First-principles data

The (110) surface plane of D03 triiron silicide (slab: large) was studied in BEEF-vdW, on RPBE's structures, where its BEEF-vdW hydrogen adsorption energy E$_{ads}$ equals -0.63 eV, its BEEF-vdW nitrogen adsorption energy E$_{ads}$ equals -0.78 eV and its difference in adsorption energies ΔE$_{ads}$(H) − ΔE$_{ads}$(N) at the BEEF-vdW level equals 0.15 eV.

Within BEEF-vdW, on RPBE's structures, the (10$\bar{1}$) surface plane of Pd$_3$PtB$_2$ [Pm] (slab: large) is found to have a BEEF-vdW hydrogen adsorption energy E$_{ads}$ of -0.01 eV, a BEEF-vdW sulfur adsorption energy E$_{ads}$ of -0.89 eV and a difference in adsorption energies ΔE$_{ads}$(H) − ΔE$_{ads}$(S) at the BEEF-vdW level of 0.88 eV.

Within BEEF-vdW, on RPBE's structures, the (0001) surface of Fe2Si [P-3m1] (slab: large) is found to have a BEEF-vdW hydrogen adsorption energy E$_{ads}$ of 0.09 eV, a BEEF-vdW chlorine adsorption energy E$_{ads}$ of -1.32 eV and a difference in adsorption energies ΔE$_{ads}$(H) − ΔE$_{ads}$(Cl) at the BEEF-vdW level of 1.41 eV.

The (100) surface of ReN [Pm-3m] (slab: large) was studied in BEEF-vdW, on RPBE's structures, where its BEEF-vdW hydrogen adsorption energy E$_{ads}$ equals -0.52 eV, its BEEF-vdW nitrogen adsorption energy E$_{ads}$ equals -0.17 eV and its difference in adsorption energies ΔE$_{ads}$(H) − ΔE$_{ads}$(N) at the BEEF-vdW level equals -0.35 eV.

Within BEEF-vdW, on RPBE's structures, the (100) surface plane of Ni$_2$AsP [P2$_1$/c] (slab: large) is found to have a BEEF-vdW hydrogen adsorption energy E$_{ads}$ of 0.41 eV, a BEEF-vdW sulfur adsorption energy E$_{ads}$ of -0.28 eV and a difference in adsorption energies ΔE$_{ads}$(H) − ΔE$_{ads}$(S) at the BEEF-vdW level of 0.69 eV.

The (10$\bar{1}$0) surface plane of Pt$_4$PbSb$_3$ [P6$_3$/mmc] (slab: large) was studied in BEEF-vdW, on RPBE's structures, where its BEEF-vdW hydrogen adsorption energy E$_{ads}$ equals 0.00 eV.

The (110) surface plane of Ti$_3$Ga$_2$Al [P4/mmm] (slab: large) was studied in BEEF-vdW, on RPBE's structures, where its BEEF-vdW hydrogen adsorption energy E$_{ads}$ equals -0.26 eV, its BEEF-vdW nitrogen adsorption energy E$_{ads}$ equals -1.91 eV and its difference in adsorption energies ΔE$_{ads}$(H) − ΔE$_{ads}$(N) at the BEEF-vdW level equals 1.64 eV.

The (10$\bar{1}$) surface plane of ZrNbS$_3$ [P2$_1$/m] (slab: large) was studied in BEEF-vdW, on RPBE's structures, where its BEEF-vdW hydrogen adsorption energy E$_{ads}$ equals 0.43 eV, its BEEF-vdW nitrogen adsorption energy E$_{ads}$ equals 0.44 eV and its difference in adsorption energies ΔE$_{ads}$(H) − ΔE$_{ads}$(N) at the BEEF-vdW level equals 0.00 eV.

The (230) surface plane of Ti$_3$GeSi$_2$ [Pnma] (slab: large) was studied in BEEF-vdW, on RPBE's structures, where its BEEF-vdW hydrogen adsorption energy E$_{ads}$ equals -0.14 eV, its BEEF-vdW nitrogen adsorption energy E$_{ads}$ equals -1.11 eV and its difference in adsorption energies ΔE$_{ads}$(H) − ΔE$_{ads}$(N) at the BEEF-vdW level equals 0.96 eV.

The (0001) surface plane of Hf$_3$Sn$_2$N$_2$ [R$\bar{3}$m] (slab: large) was studied in BEEF-vdW, on RPBE's structures, where its BEEF-vdW hydrogen adsorption energy E$_{ads}$ equals 0.35 eV.

Within BEEF-vdW, on RPBE's structures, the (001) surface of NaCu4Zn5Sn2 [P4/mbm] (slab: large) (remark: relaxed again to a volume 9% larger than its try's) is found to have a BEEF-vdW hydrogen adsorption energy E$_{ads}$ of 0.12 eV.

The (001) surface of Ti2Ge3Si [Pmma] was studied in BEEF-vdW, on RPBE's structures, where its BEEF-vdW hydrogen adsorption energy E$_{ads}$ equals 0.15 eV, its BEEF-vdW nitrogen adsorption energy E$_{ads}$ equals 0.05 eV and its difference in adsorption energies ΔE$_{ads}$(H) − ΔE$_{ads}$(N) at the BEEF-vdW level equals 0.10 eV.